Computed values

We ran DFT-LDA on Cd2AlAsN4 (Pmn21, orthorhombic) (remark: doubtful) and found that its reciprocal of the direction-averaged inverse hole effective mass is 1.157 m₀.